DFT results

Mg3Cs4F10 [Cmce, No. 64] by HSE06 hybrid DFT → computed energy gap 8.5 eV
CuBS2 [Pmc21] by AFQMC on cohesion (with the RPA's size correction) → AFQMC cohesive energy 4.37 eV per atom, ratio of the correlation contribution to the total cohesive energy 44 %
SnCaO3(121) surface [Pnma, No. 62] by r2SCAN meta-GGA → E_surf 1.4 J/m^2
Ni3Cs2Te4 [Ibam, No. 72] by r2SCAN+rVV10 → mass per unit volume 5.95 g/cm3, formation energy with respect to competing phases 72 meV per atom, cohesive energy 3.43 eV per atom, DOS at the Fermi level 0.53 per eV per atom